* Al3As2Sb in P1, Ge substituting for Al (site 4 of 6), 1 in 12: HSE06 hybrid DFT (remark: doubtful: it includes the strain energy of another functional's geometry) substitution energy 1.69 eV
* Ba3PAs in Cmmm, Ge substituting for As (4-fold site), 1 in 6: SOGGA (remark: doubtful: it includes the strain energy of another functional's geometry) substitution energy 1.68 eV